DFT results

EuF6In in No. 225 was studied in r2SCAN, where its indium electric field gradient (Vzz) equals 0.23 ×10²¹ V/m², its In-site field-gradient asymmetry parameter equals 0.00, its modulus of the indium nuclear quadrupole coupling e²Qq/h equals 4.21 MHz, its highest pure quadrupole resonance frequency of indium equals 0.702 MHz, its fluorine electric field gradient (Vzz) equals 9.07 ×10²¹ V/m² and its F-site field-gradient asymmetry parameter equals 0.03.
Within r2SCAN+rVV10, C20H20S2 in No. 2 is found to have a sulfur electric field gradient (Vzz) of 18.5 ×10²¹ V/m², a S-site field-gradient asymmetry parameter of 0.94, a modulus of the sulfur nuclear quadrupole coupling e²Qq/h of 31.0 MHz and a highest pure quadrupole resonance frequency of sulfur of 17.6 MHz.
Cs2ZnTiS4 in Fddd was studied in r2SCAN+rVV10, where its sulfur electric field gradient (Vzz) equals 5.53 ×10²¹ V/m², its S-site field-gradient asymmetry parameter equals 0.10, its modulus of the sulfur nuclear quadrupole coupling e²Qq/h equals 9.29 MHz and its highest pure quadrupole resonance frequency of sulfur equals 4.65 MHz.
As2BaCoRu in No. 119 was studied in r2SCAN, where its barium electric field gradient (Vzz) equals -10.2 ×10²¹ V/m², its Ba-site field-gradient asymmetry parameter equals 0.00, its modulus of the barium nuclear quadrupole coupling e²Qq/h equals 58.2 MHz, its highest pure quadrupole resonance frequency of barium equals 29.1 MHz, its cobalt electric field gradient (Vzz) equals -1.19 ×10²¹ V/m² and its Co-site field-gradient asymmetry parameter equals 0.00.
Within r2SCAN, LaSrZn10 in No. 47 is found to have a strontium electric field gradient (Vzz) of 1.30 ×10²¹ V/m², a Sr-site field-gradient asymmetry parameter of 0.43, a modulus of the strontium nuclear quadrupole coupling e²Qq/h of 9.56 MHz, a highest pure quadrupole resonance frequency of strontium of 1.57 MHz, a lanthanum electric field gradient (Vzz) of 1.19 ×10²¹ V/m² and a La-site field-gradient asymmetry parameter of 0.51.
Within r2SCAN, Y3NiPt2Sn3 in P-62m is found to have an yttrium electric field gradient (Vzz) of 4.47 ×10²¹ V/m², an Y-site field-gradient asymmetry parameter of 0.58, a nickel electric field gradient (Vzz) of 2.68 ×10²¹ V/m², a Ni-site field-gradient asymmetry parameter of 0.00, a modulus of the nickel nuclear quadrupole coupling e²Qq/h of 10.5 MHz and a highest pure quadrupole resonance frequency of nickel of 5.26 MHz.
AgF6FeNi in No. 163 was studied in r2SCAN+U, where its silver electric field gradient (Vzz) equals -1.02 ×10²¹ V/m², its Ag-site field-gradient asymmetry parameter equals 0.00, its nickel electric field gradient (Vzz) equals 0.55 ×10²¹ V/m², its Ni-site field-gradient asymmetry parameter equals 0.00, its modulus of the nickel nuclear quadrupole coupling e²Qq/h equals 2.14 MHz and its highest pure quadrupole resonance frequency of nickel equals 1.07 MHz.
Within r2SCAN, CaRhAl in Pbcm is found to have a calcium electric field gradient (Vzz) of -3.20 ×10²¹ V/m², a Ca-site field-gradient asymmetry parameter of 0.58, a modulus of the calcium nuclear quadrupole coupling e²Qq/h of 3.16 MHz, a highest pure quadrupole resonance frequency of calcium of 0.653 MHz, a rhodium electric field gradient (Vzz) of 5.81 ×10²¹ V/m² and a Rh-site field-gradient asymmetry parameter of 0.81.
Sc2ZrGa4 in I4/mmm was studied in r2SCAN, where its scandium electric field gradient (Vzz) equals -0.17 ×10²¹ V/m², its Sc-site field-gradient asymmetry parameter equals 0.00, its modulus of the scandium nuclear quadrupole coupling e²Qq/h equals 0.906 MHz, its highest pure quadrupole resonance frequency of scandium equals 0.194 MHz, its zirconium electric field gradient (Vzz) equals 13.2 ×10²¹ V/m² and its Zr-site field-gradient asymmetry parameter equals 0.00.
Ba6I2SnTe3 in No. 12 was studied in r2SCAN+rVV10, where its tin electric field gradient (Vzz) equals -2.75 ×10²¹ V/m², its Sn-site field-gradient asymmetry parameter equals 0.24, its iodine electric field gradient (Vzz) equals 1.03 ×10²¹ V/m², its I-site field-gradient asymmetry parameter equals 0.14, its modulus of the iodine nuclear quadrupole coupling e²Qq/h equals 17.1 MHz and its highest pure quadrupole resonance frequency of iodine equals 5.12 MHz.
K4O8P2Pd in No. 12 was studied in r2SCAN, where its phosphorus electric field gradient (Vzz) equals 3.58 ×10²¹ V/m² and its P-site field-gradient asymmetry parameter equals 0.60.
Within r2SCAN, CuHf2Si in No. 11 is found to have a copper electric field gradient (Vzz) of 1.32 ×10²¹ V/m², a Cu-site field-gradient asymmetry parameter of 0.68, a modulus of the copper nuclear quadrupole coupling e²Qq/h of 7.00 MHz, a highest pure quadrupole resonance frequency of copper of 3.76 MHz, a silicon electric field gradient (Vzz) of -0.24 ×10²¹ V/m² and a Si-site field-gradient asymmetry parameter of 0.33.
CrCs2RhS4 in No. 15 was studied in r2SCAN+rVV10, where its cesium electric field gradient (Vzz) equals 5.37 ×10²¹ V/m², its Cs-site field-gradient asymmetry parameter equals 0.43, its modulus of the cesium nuclear quadrupole coupling e²Qq/h equals 0.445 MHz, its highest pure quadrupole resonance frequency of cesium equals 0.094 MHz, its chromium electric field gradient (Vzz) equals 5.51 ×10²¹ V/m² and its Cr-site field-gradient asymmetry parameter equals 0.69.
B2Ir5Mg2Rh in No. 127 was studied in r2SCAN, where its magnesium electric field gradient (Vzz) equals -0.34 ×10²¹ V/m², its Mg-site field-gradient asymmetry parameter equals 0.66, its modulus of the magnesium nuclear quadrupole coupling e²Qq/h equals 1.62 MHz, its highest pure quadrupole resonance frequency of magnesium equals 0.454 MHz, its rhodium electric field gradient (Vzz) equals 4.27 ×10²¹ V/m² and its Rh-site field-gradient asymmetry parameter equals 0.00.
Br4Cl2Cs2Mn in No. 139 was studied in r2SCAN+U+rVV10, where its cesium electric field gradient (Vzz) equals -1.12 ×10²¹ V/m², its Cs-site field-gradient asymmetry parameter equals 0.01, its modulus of the cesium nuclear quadrupole coupling e²Qq/h equals 0.093 MHz, its highest pure quadrupole resonance frequency of cesium equals 0.020 MHz, its manganese electric field gradient (Vzz) equals -0.89 ×10²¹ V/m² and its Mn-site field-gradient asymmetry parameter equals 0.00.
Cl4CsCuNa2 in No. 63 was studied in r2SCAN+rVV10, where its cesium electric field gradient (Vzz) equals 5.84 ×10²¹ V/m², its Cs-site field-gradient asymmetry parameter equals 0.53, its modulus of the cesium nuclear quadrupole coupling e²Qq/h equals 0.484 MHz, its highest pure quadrupole resonance frequency of cesium equals 0.101 MHz, its sodium electric field gradient (Vzz) equals 0.32 ×10²¹ V/m² and its Na-site field-gradient asymmetry parameter equals 0.16.
FeKS3Zr in No. 63 was studied in r2SCAN, where its zirconium electric field gradient (Vzz) equals -2.17 ×10²¹ V/m², its Zr-site field-gradient asymmetry parameter equals 0.70, its modulus of the zirconium nuclear quadrupole coupling e²Qq/h equals 9.24 MHz and its highest pure quadrupole resonance frequency of zirconium equals 2.57 MHz.
Tc3Se4Cl in P-1 was studied in r2SCAN+rVV10, where its chlorine electric field gradient (Vzz) equals 17.9 ×10²¹ V/m², its Cl-site field-gradient asymmetry parameter equals 0.03, its modulus of the chlorine nuclear quadrupole coupling e²Qq/h equals 35.5 MHz and its highest pure quadrupole resonance frequency of chlorine equals 17.7 MHz.
Within r2SCAN, TmAuGe in P63mc is found to have a germanium electric field gradient (Vzz) of 4.64 ×10²¹ V/m², a Ge-site field-gradient asymmetry parameter of 0.00, a modulus of the germanium nuclear quadrupole coupling e²Qq/h of 22.0 MHz and a highest pure quadrupole resonance frequency of germanium of 3.67 MHz.
Within r2SCAN, TaCoNiRh in Pmmm is found to have a rhodium electric field gradient (Vzz) of -5.20 ×10²¹ V/m² and a Rh-site field-gradient asymmetry parameter of 0.59.
In2NbRh3 in No. 123 was studied in r2SCAN, where its niobium electric field gradient (Vzz) equals 2.02 ×10²¹ V/m², its Nb-site field-gradient asymmetry parameter equals 0.00, its modulus of the niobium nuclear quadrupole coupling e²Qq/h equals 15.6 MHz, its highest pure quadrupole resonance frequency of niobium equals 2.61 MHz, its indium electric field gradient (Vzz) equals -3.41 ×10²¹ V/m² and its In-site field-gradient asymmetry parameter equals 0.00.
BaMoO3 in No. 123 was studied in r2SCAN+U, where its barium electric field gradient (Vzz) equals -3.45 ×10²¹ V/m², its Ba-site field-gradient asymmetry parameter equals 0.00, its modulus of the barium nuclear quadrupole coupling e²Qq/h equals 19.7 MHz, its highest pure quadrupole resonance frequency of barium equals 9.85 MHz, its molybdenum electric field gradient (Vzz) equals 2.62 ×10²¹ V/m² and its Mo-site field-gradient asymmetry parameter equals 0.00.
Within r2SCAN+U, CoO5SrTe in No. 15 is found to have a strontium electric field gradient (Vzz) of 12.5 ×10²¹ V/m², a Sr-site field-gradient asymmetry parameter of 0.20, a modulus of the strontium nuclear quadrupole coupling e²Qq/h of 92.0 MHz, a highest pure quadrupole resonance frequency of strontium of 15.3 MHz, a cobalt electric field gradient (Vzz) of 4.34 ×10²¹ V/m² and a Co-site field-gradient asymmetry parameter of 0.24.
HSe5Sr2U in No. 36 was studied in r2SCAN+rVV10, where its hydrogen electric field gradient (Vzz) equals 1.59 ×10²¹ V/m², its H-site field-gradient asymmetry parameter equals 0.04, its modulus of the hydrogen nuclear quadrupole coupling e²Qq/h equals 0.110 MHz and its highest pure quadrupole resonance frequency of hydrogen equals 0.083 MHz.